Simulation summary

r2SCAN predicts that a neutral Ge-on-Cu antisite (12-fold site) in Ti3Cu4Ge2 (P31m) (27-atom cell) has a mean outward relaxation of the nearest neighbours around the defect of 0.028 Å and a largest displacement of a host atom of 0.102 Å.
HSE06 gives tetragonal HfZrN2O (I4mm) a volume per atom of 17 Å^3/atom.